Crystal & Space group & System & Theory & Remark & Result \\
\hline
amorphous In-Ga-Zn-O (In:Ga:Zn = 1:3:2) & - & O atom (bonded to 2 Ga and 1 Zn at 1.87 to 1.96 Å), quenched structure 6, no defects & LAK on r²SCAN geometries & such values missed their lab check; a learned potential made the glass & quadrupole coupling C_Q of ¹⁷O 4.23 MHz \\
hafnon (hafnium silicate) & - & pair made of an interstitial hydrogen atom and aluminum substituting for silicon, charge -1, spin 1/2, about C1 symmetry, nucleus: O with 1 Al at 1.75 Å, 1 H at 1.90 Å and 2 Hf at 2.04 to 2.20 Å, 1.9 Å from the atom with the most spin & DD-PBE0 on HSE06 geometries & this charge is never the stable one & isotropic ¹⁷O hyperfine coupling a -62.8 MHz; axial ¹⁷O hyperfine coupling b (A∥ = a + 2b) -20.4 MHz; quadrupole coupling eQVzz/h of ¹⁷O 0.82 MHz; net spin on the atom (in its Voronoi cell) 0.117 electrons \\
tantalum disilicide & #180 & iridium hopping between interstitial positions & r2SCAN & not checked against measurements & migration barrier (along [100]) 2.05 eV; migration barrier (in all three dimensions) 2.38 eV; solution energy at the highest saddle (against bulk Ir) 4.65 eV \\
an NbOI2-type monolayer of NbOI2 & - & at +1% biaxial strain, relaxed from a polar start & r²SCAN+rVV10 & not checked against measurements & 2D stress along the metal-oxygen chain axis (positive if tensile) 0.93 N/m; 2D stress along the halogen-bridged axis (positive if tensile) 0.75 N/m \\